- monoclinic SnPbSTe in P21/m, (110)-oriented surface, film thickness 11.0 Å: HSE EA 3.31 eV
- monoclinic rubidium copper gold oxide Rb4Cu3AuO8 in Cm: SCAN0 (remark: doubtful: it includes the strain energy of another functional's geometry) ΔH_mix relative to RbCuO2 (Cmcm) and RbAuO2 (Cmcm) 5.494 meV atom⁻¹